Calculated properties

| crystal | space group | system | theory | remark | result | observed |
|---|---|---|---|---|---|---|
| Cu2GaAlO4 | P-3m1 | (11-20) surface, 4.4 Å film | PBEsol | - | ionization energy 4.72 eV | - |
| CdZn3S2Te2 | Cmm2 | - | PBE | - | Hill-averaged shear modulus GH 22.26 GPa; VRH-averaged elastic modulus E 58.17 GPa | - |
| AlBN2 (11-20) | P3m1 | 4.3 Å film | PBE | - | ionization energy 4.87 eV | - |
| Si3GeSn2 | P3m1 | neutral Ge vacancy, 24-atom cell | PBEsol | doubtful | D(E) averaged from about 0.4 eV below to about 0.4 eV above EF 0.294 states/eV per atom | - |
| Cd3HgSeS3 | Pm | - | PET-MAD-S 1.6+D3(BJ) (machine-learned potential) | - | bulk elastic modulus 58 GPa | - |
| Ba3ZnP2S (110) | P4/mmm | 16.5 Å film | PBE | - | ionization energy 3.36 eV | - |
| C40 niobium disilicide (0001) | P6_222 | 6.6 Å film | LDA | - | electron work function 4.32 eV | NbSi2 (P6222): work function 4.2 eV |
| GaAlIn2O6 | Cm | - | PBE | - | average distance from Al to its 4 nearest neighbors 1.941 Å; average distance from In to its 4 nearest neighbors 2.104 Å | - |
| Al3As2Sb | Imm2 | - | rSCAN | doubtful: it includes the strain energy of another functional's geometry | formation enthalpy -0.50 eV atom⁻¹ | - |
| Nowotny–Juza lithium zinc phosphide | - | - | LDA | - | unit-cell edge length a 5.594 Å; theoretical density 3.918 g/cm^3; average nearest-neighbor distance 2.422 Å; average distance from P to its 8 nearest neighbors 2.422 Å | a = 5.77 Å (C1 type) |
| α-trilithium nitride | - | - | PBEsol | - | formation enthalpy -0.43 eV atom⁻¹ | formation enthalpy -164 kJ/mol |
| HfSn2S5Se | Cm | atomically thin sheet, 2 layers | LDA | doubtful | CBM depth below vacuum 5.87 eV | - |
| MnP-type platinum monosilicide (100) | - | 16.8 Å film | LDA | doubtful: the k-mesh, or the interpolation on it, may be too coarse | D(E) averaged from about 0.2 eV below to about 0.2 eV above EF 0.316 states/eV per atom | - |
| MgAl2 (11-20) | P-3m1 | 5.9 Å film | LDA | - | electron work function 4.04 eV | - |
| A15 Ti3Ir | - | - | PBE | - | unit-cell edge length a 5.011 Å | a = 5.009 Å (A15) |
| Ga3AlN3P (010) | Cm | 8.3 Å film | PET-OMat-S (machine-learned potential) | - | E_surf 0.76 J m⁻² | - |
| ordered Hf0.5Ti0.5Si2 | Amm2 | - | MACE-MPA-0 (machine-learned potential) | - | formation enthalpy -0.57 eV atom⁻¹ | - |
| CaInAl2As (11-20) | P3m1 | 8.8 Å film | PBE | doubtful | D(E) averaged from about 0.2 eV below to about 0.2 eV above EF 0.335 states/eV per atom | - |
| corundum-type diindium trioxide (0001) | R-3c | 4.8 Å film | PBEsol | - | E_surf 1.25 J m⁻² | - |
| ordered Hf0.5Zr0.5O2 (010) | P2_1/m | 3.6 Å film | HSE06 | - | calculated band gap 5.28 eV | - |
| HfSe2 (hafnium(IV) selenide) | - | neutral missing Se atom in a sheet, 36-atom cell, Hf-rich | r2SCAN | doubtful: it includes the strain energy of another functional's geometry | energy of formation 1.29 eV | - |
| ordered Mg0.25Cd0.75S (010) | P2_1/m | 5.7 Å film | PBEsol | - | electron work function 4.79 eV | - |
| Ti3Se4 (0001) | P6_3/m | 5.3 Å film | LDA | - | CBM depth below vacuum 4.54 eV | - |
| MoSeTe | Pm | atomically thin sheet, 1 layer | PBE+D3(BJ) | - | calculated band gap 0.00 eV | - |